First-principles data

With rev-vdW-DF2, we obtain for the band of the Si-O stretch of OH bonded to Ru and Si (mixed with the C-C stretch of CH2 bonded to two C; 2 modes per cell) at the reacting site after the step Ru(chd)(CO)3 → Ru(chd)(CO)2* + CO (chd = 1,3-cyclohexadiene) on α-cristobalite SiO2(101) with a single-silanol density of 4.9 nm⁻² (in-plane cell area of 1.6 nm²) (remark: such values missed their lab check in r2SCAN+rVV10; the product may have lower forms) a harmonic band position averaged over modes with intensities as weights of 860 cm⁻¹.